Crystal & Case & Method & Remark & Result \\
\hline
amorphous Ga-Zn oxide (Ga:Zn = 1:5) & Ga atom (with a share of the trapped electrons; neighbours O at 1.91, 1.93 and 2.00 Å; nearest metal Zn at 2.60 Å; 1.48 Å from the defect) at an O vacancy (charge 0; the missing O was bonded to 1 Ga and 2 Zn; nearest metals Ga at 1.5 Å, Zn at 1.5 Å, Zn at 2.2 Å, Zn at 3.2 Å and Zn at 3.6 Å) & HSE06 ΔSCF on r2SCAN geometries & not checked against measurements; a learned potential made the glass & core-level Ga 2p binding-energy shift (relative to its element's mean in the defect-free film) -0.50 eV \\
bare bixbyite In2O3(111) & C atom (bonded to 3 H and O) of intact adsorbed MeOH, coverage 0.56 per nm² & r2SCAN+rVV10 & - & bond length C-H 1.09 Å; bond length C-O 1.44 Å; height above the adsorbate-free surface's top heavy atom 2.2 Å \\
Zn2SnO4 (P4122) with Mo on 6.25% of the Zn sites (1.5×10²¹ cm⁻³) & periodic array of neutral dopants, site beside 6 O, at the undoped r2SCAN lattice, no spin-orbit coupling & DFT-r2SCAN & not checked against measurements & shift of the valence band edge on doping (aligned at the host's cores) -0.093 eV; spectral weight kept by the valence band edge 84 %; share of the valence band edge on Mo 0.4 %; spin splitting of the valence band edge (minority minus majority) 0.022 eV; shift of the conduction band edge on doping (aligned at the host's cores) -0.002 eV; spectral weight kept by the conduction band edge 92 % \\
gaseous SiH(CF3) & name: hydrido(trifluoromethyl)silicon & binary-encounter-Bethe (BEB) theory on G0W0 levels//ωB97X-D3(BJ) & not checked against measurements & total electron-impact ionization cross section at 12 eV 0.278 Å²; total electron-impact ionization cross section at 15 eV 0.882 Å²; total electron-impact ionization cross section at 20 eV 2.29 Å²; total electron-impact ionization cross section at 30 eV 4.98 Å²; total electron-impact ionization cross section at 50 eV 7.52 Å²; total electron-impact ionization cross section at 70 eV 8.39 Å² \\